Calculated properties

Within r2SCAN+rVV10, a Fm-3m AcH2(111)/P-6m2 GaSe(0001) junction is found to have a shortest interatomic distance across the interface of 2.99 angstrom and an interface dipole of -1.64 eV.
Within r2SCAN+rVV10, a P63/mmc Hf(0001)/P-3m1 La2O3(0001) junction is found to have a shortest interatomic distance across the interface of 2.08 angstrom and an interface dipole of 2.41 eV.
Im-3m Mo(110) on F-43m GaP(110) was studied in r2SCAN+rVV10, where its shortest interatomic distance across the interface equals 2.39 angstrom and its interface dipole equals 0.202 eV.
Fd-3m LaRh2(100) on Fm-3m Li2O(111), fit 2 was studied in r2SCAN+rVV10, where its shortest interatomic distance across the interface equals 2.33 angstrom and its interface dipole equals 1.23 eV.
a Fm-3m Cu(111)/P63mc CdS(11-20) junction was studied in r2SCAN+rVV10, where its shortest interatomic distance across the interface equals 2.29 angstrom and its interface dipole equals 0.201 eV.
Within r2SCAN+rVV10, a Cmcm TiSi2(021)/Pbca ZnAs(100) junction is found to have a shortest interatomic distance across the interface of 2.32 angstrom and an interface dipole of -0.0482 eV.
Within r2SCAN+rVV10, a Pm-3m HoMg(110)/Cc Cu2GeS3(010) junction is found to have a shortest interatomic distance across the interface of 2.61 angstrom and an interface dipole of -0.969 eV.
Within r2SCAN+rVV10, a Fm-3m Au(111)/Pnma CaH2(011) junction is found to have a shortest interatomic distance across the interface of 1.73 angstrom and an interface dipole of 2.14 eV.
Within r2SCAN+rVV10, a P21/m ZrTe3(001)/Fm-3m Ba2MgWO6(110) junction is found to have a shortest interatomic distance across the interface of 3.42 angstrom and an interface dipole of 0.0765 eV.
Within r2SCAN+rVV10, Fddd TiSi2(111) on P-3m1 BaMg2As2(0001) is found to have a shortest interatomic distance across the interface of 2.50 angstrom and an interface dipole of 1.40 eV.
a P213 CoSi(110)/F-43m CdSe(110) junction, fit 3 was studied in r2SCAN+rVV10, where its shortest interatomic distance across the interface equals 2.28 angstrom and its interface dipole equals 0.438 eV.
a P63/mmc Cr2AlC(0001)/I41/a HfGeO4(001) junction, fit 2 was studied in r2SCAN+rVV10, where its shortest interatomic distance across the interface equals 1.96 angstrom and its interface dipole equals 0.154 eV.
a Pnma IrSi(101)/R3c BiAlO3(11-20) junction was studied in r2SCAN+rVV10, where its shortest interatomic distance across the interface equals 1.66 angstrom.
Within r2SCAN+rVV10, a P63/mmc Hf2S(10-10)/Cm B4C(010) junction is found to have a shortest interatomic distance across the interface of 1.87 angstrom and an interface dipole of -0.820 eV.
Within r2SCAN+rVV10, a Fm-3m Pt(111)/C2/m Ca3V2O8(201) junction is found to have a shortest interatomic distance across the interface of 2.04 angstrom and an interface dipole of 1.17 eV.
Within r2SCAN+rVV10, a P63/mmc Ti2InN(0001)/P63/mmc CaIn2P2(0001) junction is found to have a shortest interatomic distance across the interface of 2.80 angstrom and an interface dipole of 0.292 eV.
a Fd-3m LaRh2(111)/R-3m GaGeTe(0001) junction was studied in r2SCAN+rVV10, where its shortest interatomic distance across the interface equals 2.51 angstrom and its interface dipole equals -1.05 eV.
Within r2SCAN+rVV10, Pm-3m TiTc(100) on 6H SiC(10-10) is found to have a shortest interatomic distance across the interface of 2.09 angstrom and an interface dipole of -1.02 eV.
Within r2SCAN+rVV10, a Fm-3m Ag(111)/P-3m1 MgO2H2(0001) junction is found to have a shortest interatomic distance across the interface of 2.38 angstrom and an interface dipole of 0.921 eV.
a P63/mmc TaS2(0001)/P63/mmc MoS2(0001) junction was studied in r2SCAN+rVV10, where its shortest interatomic distance across the interface equals 3.51 angstrom and its interface dipole equals 0.504 eV.
Within r2SCAN+rVV10, a P42/mnm MoO2(100)/Fm-3m GeTe(111) junction is found to have a shortest interatomic distance across the interface of 1.90 angstrom and an interface dipole of 1.15 eV.
a Fm-3m YSb(100)/Fm-3m ZrO2(111) junction was studied in r2SCAN+rVV10, where its shortest interatomic distance across the interface equals 2.27 angstrom and its interface dipole equals 0.419 eV.
Pm-3m ScPd3(111) on R-3c AlF3(0001), fit 2 was studied in r2SCAN+rVV10, where its shortest interatomic distance across the interface equals 1.94 angstrom and its interface dipole equals -1.85 eV.
a P63/mmc Co(0001)/P63mc ZnO(0001)A junction was studied in r2SCAN+rVV10, where its shortest interatomic distance across the interface equals 1.91 angstrom and its interface dipole equals -0.341 eV.